First-principles data

r2SCAN meta-GGA run on W2Se3Te [P3m1], -0.5% biaxial strain in the (0001) plane finished: hole effective mass (harmonic mean over directions) = 1.040 m_0
DFT (PBE) run on BaPbZr2O6 [Pmm2], +3% biaxial strain in the (001) plane, other dimensions held (remark: doubtful) finished: hole effective mass (harmonic mean over directions) = 1.749 m_0
GFN1-xTB (tight binding) run on AlB5N6 [Cm], +1.6% biaxial strain in the (001) plane (remark: doubtful) finished: hole effective mass (harmonic mean over directions) = 2.177 m_0
r2SCAN meta-GGA run on BaFCl [P4/nmm] finished: hole effective mass (harmonic mean over directions) = 1.670 m_0
DFT (PBE) run on InAlN2 [P3m1] finished: hole effective mass (harmonic mean over directions) = 0.427 m_0
DFT (PBE) run on yttrium scandate [P3m1], on the lattice of LaScO3 (remark: doubtful) finished: hole effective mass (harmonic mean over directions) = 1.191 m_0
GLLB-SC run on Si2GeO6 [C2], +1.6% biaxial strain in the (001) plane (remark: doubtful) finished: hole effective mass (harmonic mean over directions) = 3.866 m_0
rev-vdW-DF2 run on cubic molybdenum hexafluoride (remark: doubtful) finished: hole effective mass (harmonic mean over directions) = 8.580 m_0
DFT (PBEsol) run on CdMg2ZnS3Se [Cm], +1.2% biaxial strain in the (001) plane finished: hole effective mass (harmonic mean over directions) = 0.469 m_0, E(ε) − E(0) = 1.032 meV/atom, ⟨σ∥⟩ (tension positive) = 0.647 GPa
DFT (PBEsol) run on Ga2AsCl [Pmn2_1] finished: hole effective mass (harmonic mean over directions) = 0.618 m_0, arithmetic mean of the Voigt and Reuss shear moduli = 10.26 GPa, VRH Young's modulus = 27.32 GPa, isotropic Poisson ratio (VRH) = 0.331, longitudinal wave velocity of the polycrystalline aggregate = 3.192 km s⁻¹
r2SCAN meta-GGA run on Zr3PtS8 [R-3m], -1% biaxial strain in the (11-20) plane finished: hole effective mass (harmonic mean over directions) = 0.645 m_0
DFT (PBE) run on La2ScAlO6 [P-6m2] finished: hole effective mass (harmonic mean over directions) = 2.365 m_0
DFT (PBEsol) run on NaSbBr4, 2D form (remark: doubtful) finished: hole effective mass (harmonic mean over directions) = 2.012 m_0
DFT (PBEsol) run on GaAl2Sb3 [Cc] finished: hole effective mass (harmonic mean over directions) = 0.128 m_0
r2SCAN meta-GGA run on BaCaTi2O6 [Amm2], -0.5% biaxial strain in the (001) plane finished: hole effective mass (harmonic mean over directions) = 1.289 m_0, E(ε) − E(0) = 0.851 meV/atom, ⟨σ∥⟩ (tension positive) = -1.879 GPa
r2SCAN meta-GGA run on Ba2LaNbO6 [C2/m], -1.6% biaxial strain in the (010) plane (remark: doubtful) finished: hole effective mass (harmonic mean over directions) = 1.488 m_0